First-principles data

We ran DFT (PBEsol) on ordered Mg0.25Cd0.75Ag in R-3m and found that its mean atomic volume is 18.1 Å³ per atom.